Computed values

Compound, Symmetry, Method, Curie Weiss temperature [K]
alpha-GdB3O6, -, r²SCAN, 0.41
MgMnCrS4, C2/c, r²SCAN, 86
tetragonal CuMg7O8, "P4/mmm, No. 123", r²SCAN, 329
monoclinic SnWF6, "C2/c, No. 15", r2SCAN+U, -0.57
orthorhombic BiIn2RuO8, "Cmmm, No. 65", r²SCAN, -87
monoclinic Cu2Ge3O8, "C2/m, No. 12", r2SCAN+U, -10
monoclinic BaCaCoO4, "P2_1/m, No. 11", r2SCAN+U, -32
triclinic C16H20Cl2FeMnN6O2, "P-1, No. 2", r2SCAN+rVV10, -1.9
monoclinic LaTiOSe2, "C2/m, No. 12", r²SCAN, -16
PdScF6, P-1, r²SCAN, -14
monoclinic Fr2VOF4·H2O, "C2/c, No. 15", r2SCAN+U, 0.019
monoclinic Na5EuNbP4, "Cc, No. 9", r2SCAN+U, -7.8